DFT results

RbB5C7N4 in P3m1 was studied in r²SCAN, where its E_form equals -0.7 eV/atom.